Simulation summary

According to r2SCAN+rVV10, Hg2NbF6 (No. 162) has a principal EFG component V_zz at the Nb site of -3.19 ×10²¹ V/m², a niobium electric field gradient (EFG) asymmetry parameter of 0.00, a magnitude of e²qQ/h at the Nb site of 24.6 MHz, a frequency of the uppermost Nb NQR line of 4.11 MHz, a principal EFG component V_zz at the F site of 3.73 ×10²¹ V/m² and a fluorine electric field gradient (EFG) asymmetry parameter of 0.05.

According to r²SCAN, CsEuCr2O8 (No. 164) has an electron DOS mass m_de of 6.7 m_0, an effective density of states in the conduction band at 300 K of 4.3e+20 cm⁻³, a spacing of the two lowest conduction bands in the spin channel of the CBM of 2.00 eV, a spin splitting between the conduction band edges of 2.08 eV, an effective mass of a hole (m*_h) of 14 m_0 and a m_h* (DOS) of 12 m_0.

At the r2SCAN+rVV10 level, SrLa5Te8 (No. 82) shows a principal EFG component V_zz at the Sr site of 2.63 ×10²¹ V/m², a strontium electric field gradient (EFG) asymmetry parameter of 0.00, a magnitude of e²qQ/h at the Sr site of 19.4 MHz and a frequency of the uppermost Sr NQR line of 3.23 MHz.

According to r2SCAN+rVV10 shifted to the HSE06 gap, Tl2PbNb2O7 (No. 12) has a refractive index extrapolated to infinite wavelength of 2.45, an electronic contribution to the dielectric constant of 6.00, a RI at 589 nm of 2.56, a double refraction at long wavelengths of 0.152, a birefringence at 589 nm of 0.177 and an optical absorption edge at 1 μm⁻¹ (direct transitions only) of 3.72 eV.

At the r²SCAN level, Ca2InSn (P4/mmm) shows a spectral reflectance R(λ) at 450 nm of 44 %, a spectral reflectance R(λ) at 550 nm of 57 %, a spectral reflectance R(λ) at 633 nm of 64 % and a spectral reflectance R(λ) at 650 nm of 65 %.

At the r²SCAN level, Ta2Ni2GeSi (No. 26) shows a shortest Ni–Si bond length of 2.27 angstrom, a shortest Ni–Ge bond length of 2.34 angstrom and a shortest Ta–Si bond length of 2.63 angstrom.

According to r²SCAN, Mg2SiO4 (Cmc21) has a K_0 of 190 GPa. Experiment gives Mg2SiO4 (olivine, Pnma) a bulk modulus of 129 GPa (adiabatic).

At the r2SCAN+rVV10 level, Li3BaSr2BiSb2 (No. 38) shows a shortest Li–Sb bond length of 3.00 angstrom, a shortest Li–Bi bond length of 3.01 angstrom, a shortest Sr–Sb bond length of 3.36 angstrom and a shortest Ba–Sb bond length of 3.46 angstrom.

At the r²SCAN level, Zr2Ni6Cu (No. 12) shows a first-neighbor distance r(Ni–Ni) of 2.34 angstrom, a shortest Ni–Cu bond length of 2.35 angstrom and a shortest Zr–Ni bond length of 2.71 angstrom.

According to r²SCAN, Fe4Ni3 (I4/mmm) has a volume of 11.4 Å^3/atom.

According to r²SCAN, KAc4F13 (No. 82) has a computed direct band gap of 7.74 eV and a computed energy gap including spin-orbit interaction of 7.63 eV.

According to r2SCAN shifted to the HSE06 gap, Na3CrRh2Se6 (No. 12) has an index of refraction at 589 nm for light polarized perpendicular to the ab-plane of 3.61, an index of refraction at 13° to the a-axis for a wavelength of 589 nm of 4.63 and a refractive index at 589 nm in a direction 13° from the b axis of 4.78.